Calculated properties

Calculations on Ti-O bond breaking by HF(aq) in TiO₂ modeled as a Ti(OH)₃-OTi(OH)₃ cluster (1 further explicit water, etchant at 1 M, pathway in which the metal is attacked first by the new group) with LC-ωPBE-D3(BJ)/SMD//B3LYP-D4 (remark: this method missed its lab check; the change with temperature is unreliable; the metal has fewer neighbors than in many solids, so may react far more easily than its film; the metal may hold too few waters; ωB97M-V's barriers on metals are below measured ones; forms with a further bridge, which can be much lower, were left out) yield a log10 of the Eyring rate constant per bond (s⁻¹) at 80 °C and 1 M etchant of 5.2.
Calculations on a bilayer of ZrSSe (S-Zr-Se from the bottom) on PtSe2 in AbC CbA stacking (sites lettered from the bottom, anions in capitals, strained to a common lattice) with optB86b-vdW (remark: not checked against measurements; sensitive to the choice of valence shells) yield an energy measured from that of the AbC AcB stacking sequence of 59.94 meV per unit cell and a spacing of the atomic planes bounding the van der Waals gap of 3.532 Å.
With binary-encounter-Bethe (BEB) theory on G0W0 levels//ωB97X-D3(BJ), we obtain for gaseous c-Si6H12 (name: cyclohexasilane) (remark: not checked against measurements) a total electron-impact ionization cross section Q_ion(70 eV) of 26.3 Å², a total electron-impact ionization cross section Q_ion(100 eV) of 24.0 Å², a total electron-impact ionization cross section Q_ion(200 eV) of 17.3 Å², a total electron-impact ionization cross section Q_ion(500 eV) of 9.41 Å² and a total electron-impact ionization cross section Q_ion(1000 eV) of 5.53 Å².
With r2SCAN+rVV10, we obtain for the reaction Si-C + CH3OH → Si-OCH3 + H-C of one molecule with one Si-C bond in a-SiOC (9 at.% C, H-free, Si₄₂C₁₀O₆₄ supercell) (single typical site, bond length 1.93 Å, target Si coordination: 2 O and 2 C, leaving C coordination: 4 Si, angles to the bond at C: 109°, 113°, 117°) (remark: barely checked against measurements; the glass is a bond-switching model; other bonds change too; probably about 0.2 eV too low, to judge by coupled cluster on molecules; includes the molecule's move from another atom, where it may react more easily) a barrier height from the molecule's lowest-energy configuration adjacent to the bond of 4.02 eV.
With r2SCAN+rVV10, we obtain for the reaction Ta-N-H* + Ti(NMe2)4 → Ta-N-Ti(NMe2)3* + HNMe2 (next cycle's ligand exchange; following N-H* + TaCl5 → N-TaCl4* + HCl and then N-TaCl4* + NH3 → N-TaCl3(NH2)* + HCl and then N-TaCl3(NH2)* + NH3 → N-TaCl2(NH2)2* + HCl and then N-TaCl2(NH2)2* + NH3 → N-TaCl(NH2)3* + HCl and then N-TaCl(NH2)3* + NH3 → N-Ta(NH2)4* + HCl; the grafted Ta is bonded to one NH of the surface) on β-Si₃N₄(0001) surface with 6.0 NH₂/nm² and 6.0 NH/nm² (slab area 1.50 nm² per cell) (remark: not checked against measurements) an energy change on reactant adsorption (adsorbed minus separated) of -0.83 eV and an overall reaction energy at the most favourable site found (isolated reactants → isolated products) of -0.72 eV.
Calculations on Mo at the Σ3 (112)[1-10] symmetric tilt grain boundary in fcc Rh (substituting for Rh, 1.41 solute atoms per nm²) with PBEsol + Landauer transport (remark: the same calculation in r2SCAN missed its lab check on pure metals' clean boundaries; the solute hardly binds there; the solute's site lies off the boundary plane; may not be converged) yield a change in specific resistance relative to the clean grain boundary of 0.036 fΩ m², a resistance–area product (RA) of 0.421 fΩ m², a mean probability of electron backscattering at the interface of 49.2 % and a specific Landauer conductance (per unit area) of 1.167 ×10¹⁵ S/m².
Calculations on the reaction Si2H6(g) + H* → Si2H5* + H2(g) (exchange with a surface group; the molecule's Si atom gives one of its own H atoms to the leaving group, and takes the surface's) at a surface Ge atom on H-covered Ge(110) (1.36 nm² cell) with ωB97M-V//r2SCAN+rVV10 (remark: not checked against measurements) yield an energy of adsorption before reaction, with negative values for bound states of -0.29 eV, an E_rxn (separated products vs. separated reactants) of -0.36 eV, an energy of reaction from isolated reactants to adsorbed products, before any product desorbs of -0.39 eV and an energy of desorption of the gaseous product of 0.03 eV.
With LAK on r2SCAN geometries, we obtain for an In atom (bonded to 5 O; 2.86 Å from the defect) at an O vacancy holding one H (charge +1; as H on metal; the missing O was bonded to 2 In, 1 Ga and 1 Zn; nearest metals Ga at 2.1 Å, In at 2.2 Å, Zn at 2.3 Å, In at 2.9 Å and Ga at 3.5 Å) in amorphous phase of In-Ga-Zn-O with 2:3:1 cation stoichiometry (remark: such values missed their lab check, which had only other elements; a learned potential made the glass) a ¹¹⁵In quadrupole coupling C_Q (eQV_zz/h) of 190 MHz.
Calculations on the reaction Al(CH3CH(CH2)CH3)2* + NiCl2* → Al(CH3CH(CH2)CH3)2Cl* + NiCl* on Al-terminated NiAl(100) with optB88-vdW//rev-vdW-DF2 (remark: this method puts whole depositions too far uphill) yield a reaction energy E_rxn, non-interacting separate adsorbates of -0.03 eV.
Calculations on CoH(PF3)4 adsorbed on Si-terminated CoSi2(111) precovered with 4.0 CH3 per nm² (1.49 nm² cell) with r2SCAN+rVV10//rev-vdW-DF2 (remark: the same calculation in rev-vdW-DF2 missed its lab check on clean surfaces) yield a chemisorption or physisorption energy (negative if bound) of -0.44 eV and a coverage-induced change in adsorption energy from the clean surface (positive if weaker) of 0.17 eV.
With LC-ωPBE-D3(BJ)/SMD//B3LYP-D4, we obtain for the H₃O⁺ acid hydrolysis of the Si-H bond in SiH₂(SiH₃)-H in aqueous solution (Si cluster model) (reactants plus 3 explicit H2O, etchant conc. 1 M, direct non-adduct route) (remark: this method missed its lab check; the change with temperature is unreliable; probably too high, as the hydronium must stay beside the bond) a log10 of the Eyring rate constant per bond (s⁻¹) at 80 °C and 1 M etchant of -8.6 and a log10 of the Eyring rate constant per bond (s⁻¹) at 160 °C and 1 M etchant of -6.2.
Calculations on the band of the C-H stretch of CH bonded to two C and Zr (5 modes per cell) at the reacting site after the step O-SiMe3* + ZrCp(NMe2)3 → O-Zr(C5H5)(NMe2)2* + SiMe3(NMe2) (earlier: SiMe3(NMe2) binds at O-H and loses NMe2 as HNMe2) on α-cristobalite SiO2(101) with 4.9 single silanols per nm² (1.6 nm² cell) with rev-vdW-DF2 (remark: such values missed their lab check in r2SCAN+rVV10; the product may have lower forms) yield a harmonic vibrational frequency (intensity-weighted average) of 3146 1/cm.
Calculations on a substitutional Fe impurity at the La site (FeLa) in hexagonal La₂O₃ (P3̄m1) (net magnetization 6 μB (q = +3), 7 μB (q = +2), metastable geometry for q = +3) with r²SCAN (remark: the same atoms are lower as another defect; may be a broken-symmetry spin state; the spin is unsure) yield a ΔQ in the one-dimensional configuration coordinate diagram (+3/+2) of 2.50 amu^½ Å and a maximum ionic displacement between the +3 and +2 charge states of 0.18 Å.
With transition-state theory on HSE06//r2SCAN+rVV10 with r2SCAN+rVV10's prefactor, we obtain for a single Na adatom on monolayer 1T-ZrS2 (remark: the same calculation in r2SCAN+rVV10 missed its lab check on barriers; the program warned about an electronic state; may depend on the cell and k-mesh) a jump rate per path along the easiest diffusion direction at 25 °C of 1.6e+10 s⁻¹ and a jump rate per path along the easiest diffusion direction at 100 °C of 4.5e+10 s⁻¹.
With r²SCAN, we obtain for an O atom (bonded to 3 Ga and 1 Zn at 1.86 to 2.20 Å) in amorphous Ga-Zn oxide (Ga:Zn = 5:1) (defect-free, quenched sample 3) (remark: such values missed their lab check; a learned potential made the glass) a ¹⁷O quadrupole coupling constant (C_Q) of 3.36 MHz and a η (EFG) of 0.15.
With RPBE//r2SCAN+rVV10, we obtain for the reaction HCl(g) → Cl(surface) + 1/2 H2(g) on Cl/Co(0001) with 19.0 Cl atoms nm⁻² adsorbed on the originally clean surface (0.63 nm^2 surface supercell) (remark: r2SCAN+rVV10 missed its lab check; a lower structure may exist; a rebuilt layer, which a real surface needn't reach; its electronic state is in doubt) an average reaction energy from zero to this coverage of -0.07 eV.
With BEEF-vdW on rev-vdW-DF2 geometries, we obtain for an ordered monolayer of the thiol C6HF5S (R-SH → RS* + ½ H2, R = pentafluorophenyl) on clean Ru(0001) (coverage 2.65 molecules nm⁻², 1 per surface cell) (remark: this kind of calculation missed its lab check; such changes were mostly too negative; a ring has leant over, and binds through its carbons) a work function change upon coating of 0.53 eV.
Calculations on aqueous [WO2(C4H3O5)(OH)]²⁻ (octahedral, singlet, ligand bound by 1 alcohol O and 2 carboxyl O; ligand, in any protonation state: L-malate) with ωB97M-V/SMD//B3LYP-D4 with 12 explicit outer waters yield a total IAO charge on the outer water molecules of -0.55 e.
Calculations on the O-doped Σ3 (112)[11̄0] symmetric tilt grain boundary of fcc Al (interstitial solute, N/A = 5.12 nm⁻²) with r²SCAN (remark: the solute changed the boundary's structure) yield a smallest distance between an oxygen atom and any aluminum atom of 1.87 Å and a normal expansion relative to the clean grain boundary of 0.11 Å.
Calculations on the conversion of [MoO₃(C₃H₂O₄)(H₂O)]²⁻ and C₃H₄O₄ to [MoO₂(C₃H₂O₄)(C₃H₃O₄)(OH)]²⁻ and H₂O in the aqueous phase (ligand, in any protonation state: malonate) with PBE0-D3(BJ)/SMD//B3LYP-D4 with 12 explicit outer waters (remark: not checked against measurements, and ωB97M-V/SMD's mean absolute error on binding constants is 2.5 log units) yield a log K at 25 °C of -2.2.
With rev-vdW-DF2, we obtain for interstitial Cl beneath the Si-terminated (101̄1) surface of hexagonal MoSi₂ (1.4 Cl atoms/nm², lowest-energy site 2.15–4.3 Å below the surface) (remark: metastable, as a structure with a displaced host atom lies over 1 eV lower) a largest host-lattice atomic displacement u_max of 0.85 Å and an energy cost of distorting the host lattice of 4.32 eV.
With ωB97M-V/SMD//B3LYP-D4, we obtain for F⁻-induced cleavage of the Si-C bond of Si(OH)₃-C₆H₅ in water (cluster model of an as-deposited or plasma-treated low-k film) (associative attack at 1 molar etchant, with 3 more water molecules included explicitly) (remark: this method missed its lab check) a reactant-complex free energy at 25 °C, referenced to the free reactants of 17.3 kJ mol⁻¹, a G(TS1) − G(separated reactants) for Si–F formation at 25 °C of 46.7 kJ mol⁻¹, a ΔG of the adduct intermediate with respect to the separate reactants at 25 °C of 32.7 kJ mol⁻¹, a ΔG(TS2) vs. separated reactants (Si–C scission, 2 H transfers, 25 °C) of 135.9 kJ mol⁻¹ and a product-complex free energy at 25 °C, referenced to the free reactants of -70.0 kJ mol⁻¹.
Calculations on one N2 molecule in amorphous CaMgSi2O6 (at one cell's lowest site, centred 2.26 Å from the nearest atom of the undisturbed glass, closest contact N to O 2.43 Å) with r2SCAN+rVV10 (remark: not checked against measurements; a learned potential made the glass) yield an insertion energy (from the gas phase, negative when bound) of 0.49 eV and a zero-point vibrational energy (ZPVE) correction to the solution energy of 0.07 eV.
Calculations on the gas-phase formation of Ru(SiHCl₂)Cl₃ and HCl from RuCl₄ and SiH₂Cl₂ by silylation with ωB97M-V//ωB97X-D3(BJ) (remark: not checked against measurements; a ground state's spin is unsure) yield a heat of reaction ΔH at 298 K of -51.5 kJ mol⁻¹, a free enthalpy of reaction ΔrG at 100 °C and 1 bar of -52.4 kJ mol⁻¹, a free enthalpy of reaction ΔrG at 200 °C and 1 bar of -52.3 kJ mol⁻¹, a free enthalpy of reaction ΔrG at 300 °C and 1 bar of -52.2 kJ mol⁻¹ and a free enthalpy of reaction ΔrG at 400 °C and 1 bar of -52.2 kJ mol⁻¹.